Simulation summary

| Formula | Space group | Case | Theory | Remark | Result |
|---|---|---|---|---|---|
| indium gallium zinc oxide (InGaZnO₄) | P2/m, no. 10 | Ga-site Rh, with its cations ordered, in its lowest form at each charge | DFT-r2SCAN | the supercell may bias an open shell's anisotropy; not checked against measurements | lowest principal value of the elastic dipole tensor for q = +1, E_F = E_VBM (positive = expansive) 3.1 eV; middle of the three eigenvalues of the elastic dipole P, charge state q = +1, Fermi level pinned at the VBM, P > 0 for expansion 7.0 eV; highest principal component of the elastic dipole tensor, P_max (charge state +1, Fermi level at the valence band maximum, positive for expansion of the host) 7.6 eV |
| monoclinic hafnium(IV) oxide | P2₁/c, no. 14 | H interstitial defect paired with Hf-site Ti, in its lowest form at each charge | DD-r2SCAN | not checked against measurements | lowest principal value of the elastic dipole tensor for q = +1, E_F = E_VBM (positive = expansive) -9.8 eV; middle of the three eigenvalues of the elastic dipole P, charge state q = +1, Fermi level pinned at the VBM, P > 0 for expansion -2.7 eV; highest principal component of the elastic dipole tensor, P_max (charge state +1, Fermi level at the valence band maximum, positive for expansion of the host) -2.5 eV |
| theta-Al2O3 | C2/m | F on O's site next to a vacancy of O, in the lowest form on its migration path | DFT-r2SCAN | the pair may not be bound; a rival form or path lies close; not checked against measurements | lowest principal value of the elastic dipole tensor for q = +3, E_F = E_VBM (positive = expansive) -0.2 eV; middle of the three eigenvalues of the elastic dipole P, charge state q = +3, Fermi level pinned at the VBM, P > 0 for expansion 5.0 eV; highest principal component of the elastic dipole tensor, P_max (charge state +3, Fermi level at the valence band maximum, positive for expansion of the host) 14.7 eV |
| wurtzite AlN | P63mc | B on Al's site next to Si on Al's site, in its lowest form at each charge | DFT-HSE06 | not checked against measurements | lowest principal value of the elastic dipole tensor for q = -1, E_F = E_VBM (positive = expansive) -13.5 eV; middle of the three eigenvalues of the elastic dipole P, charge state q = -1, Fermi level pinned at the VBM, P > 0 for expansion -10.3 eV; highest principal component of the elastic dipole tensor, P_max (charge state -1, Fermi level at the valence band maximum, positive for expansion of the host) 5.5 eV |
| wurtzite ZnO | P63mc | Bi on Zn's site, in its lowest form at each charge | DFT-r2SCAN | not checked against measurements | lowest principal value of the elastic dipole tensor for q = +3, E_F = E_VBM (positive = expansive) 17.8 eV; middle of the three eigenvalues of the elastic dipole P, charge state q = +3, Fermi level pinned at the VBM, P > 0 for expansion 24.6 eV; highest principal component of the elastic dipole tensor, P_max (charge state +3, Fermi level at the valence band maximum, positive for expansion of the host) 24.6 eV |
| rutile GeO2 | P42/mnm | vacancy of Ge, in its lowest form at each charge | DFT-r2SCAN | the same atoms are lower as another defect; a doubtful state; the supercell may bias an open shell's anisotropy; not checked against measurements | algebraically smallest eigenvalue of P_ij, the elastic dipole tensor, in the 0 charge state (positive if the crystal expands) 5.4 eV; middle principal value of the elastic dipole tensor P_ij at q = 0 (positive = expands the crystal) 6.6 eV; maximum eigenvalue of the elastic dipole tensor P_ij for q = 0 (positive = expansive) 22.8 eV |
| wurtzite GaN | P63mc | B on Ga's site next to interstitial F, in its lowest form at each charge | DFT-HSE06 | not checked against measurements | lowest principal value of the elastic dipole tensor for q = -1, E_F = E_VBM (positive = expansive) -7.5 eV; middle of the three eigenvalues of the elastic dipole P, charge state q = -1, Fermi level pinned at the VBM, P > 0 for expansion -7.5 eV; highest principal component of the elastic dipole tensor, P_max (charge state -1, Fermi level at the valence band maximum, positive for expansion of the host) 23.1 eV |
| MgO | Fm-3m | B on Mg's site next to a vacancy of O, in its lowest form at each charge | DFT-HSE06 | not checked against measurements | lowest principal value of the elastic dipole tensor for q = +3, E_F = E_VBM (positive = expansive) 6.1 eV; middle of the three eigenvalues of the elastic dipole P, charge state q = +3, Fermi level pinned at the VBM, P > 0 for expansion 10.6 eV; highest principal component of the elastic dipole tensor, P_max (charge state +3, Fermi level at the valence band maximum, positive for expansion of the host) 15.5 eV |
| low quartz (silicon(IV) oxide) | - | O-site vacancy paired with Si-site B, in its lowest form at each charge | DD-r2SCAN | the supercell may bias an open shell's anisotropy; not checked against measurements | algebraically smallest eigenvalue of P_ij, the elastic dipole tensor, in the 0 charge state (positive if the crystal expands) -3.2 eV; middle principal value of the elastic dipole tensor P_ij at q = 0 (positive = expands the crystal) -3.0 eV; maximum eigenvalue of the elastic dipole tensor P_ij for q = 0 (positive = expansive) 0.6 eV |
| 4H-carborundum | P6₃mc, no. 186 | H interstitial defect, in the lowest form on its migration path | DFT-PBEsol | a rival form or path lies close; not checked against measurements | lowest principal value of the elastic dipole tensor for q = +1, E_F = E_VBM (positive = expansive) -0.3 eV; middle of the three eigenvalues of the elastic dipole P, charge state q = +1, Fermi level pinned at the VBM, P > 0 for expansion 2.2 eV; highest principal component of the elastic dipole tensor, P_max (charge state +1, Fermi level at the valence band maximum, positive for expansion of the host) 6.6 eV |
| HfZrO4 | Pc | Al on Zr's site next to C on O's site, an ordered alloy, in its lowest form at each charge | DD-r2SCAN | not checked against measurements | lowest principal value of the elastic dipole tensor for q = +3, E_F = E_VBM (positive = expansive) -0.3 eV; middle of the three eigenvalues of the elastic dipole P, charge state q = +3, Fermi level pinned at the VBM, P > 0 for expansion 4.8 eV; highest principal component of the elastic dipole tensor, P_max (charge state +3, Fermi level at the valence band maximum, positive for expansion of the host) 9.2 eV |
| fcc elemental rhodium | - | Al-vacancy complex, in the lowest form on its migration path | DFT-PBEsol | a rival form or path lies close; this method missed its lab check | P_min, lowest principal value of the elastic dipole tensor P_ij (P > 0 for expansion) -8.6 eV; intermediate eigenvalue of the elastic dipole tensor (positive for lattice expansion) -8.4 eV; P_1 (elastic dipole principal values ordered P_1 ≥ P_2 ≥ P_3, positive for dilatation of the crystal) -8.1 eV |
| β-Ga2O3 | C2/m | F on O's site next to N on O's site, in its lowest form at each charge | DFT-r2SCAN | not checked against measurements | algebraically smallest eigenvalue of P_ij, the elastic dipole tensor, in the 0 charge state (positive if the crystal expands) 3.9 eV; middle principal value of the elastic dipole tensor P_ij at q = 0 (positive = expands the crystal) 5.1 eV; maximum eigenvalue of the elastic dipole tensor P_ij for q = 0 (positive = expansive) 5.2 eV |
| c-elemental silicon | - | interstitial Si paired with a substitutional B impurity, in its lowest form at each charge | DD-r2SCAN | - | lowest principal value of the elastic dipole tensor for q = -1, E_F = E_VBM (positive = expansive) -7.1 eV; middle of the three eigenvalues of the elastic dipole P, charge state q = -1, Fermi level pinned at the VBM, P > 0 for expansion -6.4 eV; highest principal component of the elastic dipole tensor, P_max (charge state -1, Fermi level at the valence band maximum, positive for expansion of the host) 15.5 eV |
| monoclinic ZrO2 | P21/c | Cu on Zr's site, in its lowest form at each charge | DFT-r2SCAN | the spin is unsure; not checked against measurements | lowest principal value of the elastic dipole tensor for q = -1, E_F = E_VBM (positive = expansive) -7.5 eV; middle of the three eigenvalues of the elastic dipole P, charge state q = -1, Fermi level pinned at the VBM, P > 0 for expansion 0.7 eV; highest principal component of the elastic dipole tensor, P_max (charge state -1, Fermi level at the valence band maximum, positive for expansion of the host) 1.1 eV |
| C | Fd-3m | Hg on C's site, in its lowest form at each charge | DFT-HSE06 | - | lowest principal value of the elastic dipole tensor for q = -1, E_F = E_VBM (positive = expansive) 40.5 eV; middle of the three eigenvalues of the elastic dipole P, charge state q = -1, Fermi level pinned at the VBM, P > 0 for expansion 54.6 eV; highest principal component of the elastic dipole tensor, P_max (charge state -1, Fermi level at the valence band maximum, positive for expansion of the host) 54.6 eV |
| columbium (Nb) | Im3̄m, no. 229 | C interstitial defect, in the lowest form on its migration path | DFT-PBEsol | this method missed its lab check | P_min, lowest principal value of the elastic dipole tensor P_ij (P > 0 for expansion) 7.5 eV; intermediate eigenvalue of the elastic dipole tensor (positive for lattice expansion) 7.5 eV; P_1 (elastic dipole principal values ordered P_1 ≥ P_2 ≥ P_3, positive for dilatation of the crystal) 15.7 eV |